Task: estimate the vdW-DF-cx result for BiInSeS2 [#62].
Answer: magnetic moment per atom 0.0 μB per atom

Task: estimate the r2SCAN result for SiSe (silicon monoselenide) [#12].
Answer: magnetic moment per atom 0.0 μB per atom

Q: What does r2SCAN give for GeNbO4 [#141]?
A: The magnetic moment per atom is 0.0 μB per atom.

Q: What does r2SCAN give for monoclinic scandium oxyfluoride [#14]?
A: The magnetic moment per atom is 0.0 μB per atom.

Task: estimate the r2SCAN result for GaSiO3 [#1].
Answer: magnetic moment per atom 0.0 μB per atom

Task: estimate the r²SCANh result for FeSi-type ruthenium monosilicide [#198].
Answer: magnetic moment per atom 0.0 μB per atom

Q: What does r2SCAN give for Sc4GeTe3 [#65]?
A: The magnetic moment per atom is 0.0 μB per atom.

Task: estimate the r2SCAN result for ordered Hf0.5Zr0.5O2 [#2].
Answer: magnetic moment per atom 0.0 μB per atom

Task: estimate the r²SCAN+rVV10 result for CrZrTe4 [#10] (remark: the magnetic order is undecided).
Answer: magnetic moment per atom 0.4 μB per atom

Q: What does r²SCAN+rVV10 give for Y5TeSe4 [C2/m]?
A: The magnetic moment per atom is 0.0 μB per atom.

Q: What does r2SCAN give for TmPdGa [#62] (remark: 4f moments left out)?
A: The magnetic moment per atom is 0.0 μB per atom.

Task: estimate the r2SCAN result for Hf3GaO [Cmcm].
Answer: magnetic moment per atom 0.0 μB per atom

Task: estimate the r²SCAN+rVV10 result for Ba4Pt2Br [#166].
Answer: magnetic moment per atom 0.0 μB per atom

Q: What does HSE06 give for Zn3In2Te6 [#146]?
A: The magnetic moment per atom is 0.0 μB per atom.

Task: estimate the r2SCAN result for ScGaO3 [#62].
Answer: magnetic moment per atom 0.0 μB per atom

Q: What does r²SCAN+D4 give for enargite-type copper thiophosphate?
A: The magnetic moment per atom is 0.0 μB per atom.

Q: What does r2SCAN give for KAuSe2 [P4/mbm]?
A: The magnetic moment per atom is 0.0 μB per atom.

Task: estimate the r2SCAN result for Hf3Zr5N8 [R-3m].
Answer: magnetic moment per atom 0.0 μB per atom

Q: What does r²SCAN0 give for BaZnO2 [P3121]?
A: The magnetic moment per atom is 0.0 μB per atom.

Q: What does r2SCAN give for ScTa(PO4)2(SO4) [#9]?
A: The magnetic moment per atom is 0.0 μB per atom.

Q: What does r2SCAN give for Ho2Ta2C3 [#12] (remark: 4f moments left out)?
A: The magnetic moment per atom is 0.0 μB per atom.

Q: What does rev-vdW-DF2 give for ZrTiTe4 [P2/m]?
A: The magnetic moment per atom is 0.0 μB per atom.

Q: What does r2SCAN give for NiCu7 [#166] (remark: the magnetic order is undecided)?
A: The magnetic moment per atom is 0.0 μB per atom.

Q: What does r²SCAN+U give for Mo4O11 [#7]?
A: The magnetic moment per atom is 0.0 μB per atom.

Task: estimate the r²SCAN+rVV10 result for wolframite-type InVO4 [P2/c].
Answer: magnetic moment per atom 0.0 μB per atom

Q: What does r2SCAN give for PrMgGa3 [#63] (remark: 4f moments left out)?
A: The magnetic moment per atom is 0.0 μB per atom.

Q: What does r²SCAN+rVV10 give for Mo2SBr2 [#63]?
A: The magnetic moment per atom is 0.0 μB per atom.

Task: estimate the r2SCAN result for Zr2PbC [P63/mmc].
Answer: magnetic moment per atom 0.0 μB per atom

Task: estimate the r2SCAN result for Sr3Al2O6 (tristrontium aluminate) [#8].
Answer: magnetic moment per atom 0.0 μB per atom

Q: What does r2SCAN give for alpha-yttrium trialuminide?
A: The magnetic moment per atom is 0.0 μB per atom.

Task: estimate the r2SCAN result for gittinsite (CaZrSi2O7).
Answer: magnetic moment per atom 0.0 μB per atom

Q: What does r²SCAN+rVV10 give for SrAg2GeS4 [I222]?
A: The magnetic moment per atom is 0.0 μB per atom.